## PtCu<sub>3</sub> (space group Pm-3m), ε_[001] = +1.2%, uniaxial
DFT (PBEsol) results
atomic volume: 12 Å^3/atom